[DFT (r2SCAN)] Al2MgPd4Y (R-3m): heat of formation = -0.85 eV/atom
[r2SCAN+rVV10] PbMgGeCl6 (P-31c): heat of formation = -1.50 eV/atom
[DFT (r2SCAN)] GaSc2Zn (Fm-3m): heat of formation = -0.56 eV/atom
[DFT (r2SCAN)] CInMnY2 (P4/mmm): heat of formation = -0.53 eV/atom